Simulation summary

When In$_{3}$AlP$_{3}$Bi (space group Cm, No. 8) is calculated with DFT-r2SCAN, the formation energy is -0.3 eV per atom.
When TiIr$_{4}$Pt (space group F$\bar{4}$3m, No. 216) is calculated with SevenNet-l3i5 (machine-learned potential), the formation energy is 0.0 eV per atom.
We ran DFT-PBEsol on rock-salt calcium oxide (space group Fm$\bar{3}$m, No. 225) and found that its formation energy is -3.0 eV per atom. When it is measured, the formation enthalpy is -635.1 kJ/mol (cubic, 298 K).
When ordered Ge$_{0.8}$Si$_{0.2}$ (space group C2/m, No. 12) is calculated with rev-vdW-DF2 (remark: doubtful: it includes the strain energy of another functional's geometry), the formation energy is 0.0 eV per atom.
We ran r2SCAN+D3(BJ)-ATM on Na$_{2}$GeMoN$_{4}$ (space group I$\bar{4}$, No. 82) and found that its formation energy is -0.5 eV per atom.
When Cs4STe (space group R-3m) is calculated with DFT (LDA) (remark: doubtful: it includes the strain energy of another functional's geometry), the formation energy is -1.1 eV per atom.
When Rb$_{2}$Sr$_{2}$AsSb (space group P4mm, No. 99) is calculated with DFT-PBEsol, the formation energy is -0.8 eV per atom.
We ran PET-MAD-S 1.6 (machine-learned potential) on Cu$_{6}$SnWSe$_{4}$S$_{4}$ (space group Imm2, No. 44) and found that its formation energy is -0.4 eV per atom.
When CdHg$_{3}$S$_{2}$Te$_{2}$ (space group Amm2, No. 38) is calculated with DFT-HSE06, the formation energy is -0.3 eV per atom.
When SrPdF$_{6}$ (space group Fm$\bar{3}$m, No. 225) is calculated with mBEEF, the formation energy is -2.6 eV per atom.
When LuGe2NbO8 (space group I-4) is calculated with DFT (LDA) (remark: doubtful: it includes the strain energy of another functional's geometry), the formation energy is -2.7 eV per atom.
When Sr$_{2}$AlVO$_{6}$ (space group Fm$\bar{3}$m, No. 225) is calculated with DFT-HSE06, the formation energy is -2.9 eV per atom.